Simulation summary

[HSE06 on r2SCAN+rVV10 geometries] bilayer of α-In2Se3-type Ga2Te3 (fourfold side down) on α-In2Se3-type Ga2Te3 (fourfold side up) in AcBbA CbBaC stacking, atomic planes listed from the bottom, A/B/C for anions and a/b/c for cations (remark: not checked against measurements; a layer's own planes slip at some shifts, so it may keep its form only by symmetry): valence band maximum relative to the vacuum above (at 0.30 of the way from Γ to M) = -5.548 eV, share of the valence band maximum on layer 1 from the bottom = 50 %, share of the valence band maximum on layer 2 from the bottom = 50 %, conduction band minimum relative to the vacuum above (at M) = -4.887 eV, share of the conduction band minimum on layer 1 from the bottom = 50 %, share of the conduction band minimum on layer 2 from the bottom = 50 %